Calculated properties

crystal; symmetry; case; theory; remark; result
ordered Sn₀.₂₅Si₀.₇₅(112̄0) slab; P3m1; 10.0 Å thick hydrogen-passivated film; DFT-PBEsol; -; EA 3.46 eV
ordered Sn₀.₅Si₂Ge₁.₅C; Imm2; -; DFT (LDA); doubtful: it includes the strain energy of another functional's geometry; energy of mixing ΔE_mix (reference states: SnSi₄Ge₅ and SnSi₄C₅, both in space group Imm2) 258.1 meV per atom
HgSO4; Pmn21; sheet, 1 layer; HSE06@PBE; -; computed lowest direct band-gap energy E_dir 4.249 eV
Sc₂YN₃; P4/mmm; -; MACE-MPA-0 (machine-learned potential); -; "elastic modulus C44 156.5 GPa; ν (Hill average) 0.188"
Al₂B₄P₅N; Cm; -; DFT-PBE; -; mean atomic volume 13.0 Å³/atom
ZnPdMgCa₂(100) slab; Imm2; film thickness 8.7 Å; DFT-PBEsol; -; mean density of states in a window of roughly ±0.2 eV centred on EF 0.648 states/eV per atom
ordered PtTe₁.₇₅S₀.₂₅; P3; Se_Te center (site 2 of 3), sublattice concentration 1/21; r²SCAN+D3(BJ); -; mean density of states in a window of roughly ±0.4 eV centred on EF 0.353 states/eV per atom
CGeSi₆; P3m1; -; DFT-PBEsol; -; mean density of states in a window of roughly ±0.2 eV centred on EF 0.106 states/eV per atom
antifluorite PtK₂Cl₆(110) slab; -; film thickness 10.3 Å; DFT-PBEsol; -; EA 5.10 eV
delafossite CuInO2; R-3m; neutral O interstitial, 28-atom cell; PBE+D4; -; "total spin moment per cell 2.074 Bohr magnetons; highest spin magnetic moment among all atomic sites 0.458 Bohr magnetons"
CdHgZnTe3; Imm2; -; Stillinger-Weber (force field); -; lowest q = 0 optical phonon frequency ν_opt (minus sign if imaginary) 48.48 cm-1
ordered Sn₀.₅Si₀.₅O₂; Cmmm; -; DFT-r2SCAN; -; bulk modulus 259 GPa